compound & system & theory & remark & result \\
\hline
aqueous [MoF3(OH)(H2O)2]⁻ & octahedral, quartet & ωB97M-V/SMD//B3LYP-D4 with 12 explicit outer waters & - & summed IAO partial charge of the outer waters -0.24 e \\
amorphous InGaZnO4 of low density (5.24 g/cm³) & O atom (bonded to 2 In and 2 Zn; to 2 In and 1 Zn without the defect; 3.57 Å from the defect) at an O vacancy (charge +2; the missing O was bonded to 1 In, 1 Ga and 1 Zn; nearest metals Ga at 2.1 Å, In at 2.4 Å, Zn at 2.4 Å, Zn at 2.8 Å and In at 3.2 Å) & LAK on r2SCAN geometries & such values missed their lab check; a learned potential made the glass & ¹⁷O quadrupole coupling constant (C_Q) 3.04 MHz \\